DFT results

r2SCAN with HSE06 band edges predicts that Y on Zn's site in ZnInGaO4 (R3m) (remark: a further charge may be stable; this method missed its lab check) has a highest stable charge of 1 e and a lowest stable charge of 0.00 e.